kalicinite (KHCO₃), negative charge carriers (e⁻)
functional: HSE06 with spin–orbit coupling
Seebeck coefficient at 300 K (doping 1e+21 per cm³): -19 μV/K

monoclinic Co₂Ni₅Pd₄ (space group #12)
functional: r²SCAN with spin–orbit coupling
orbital moments (spins along [0.12 0 1], Co): 0.089 μB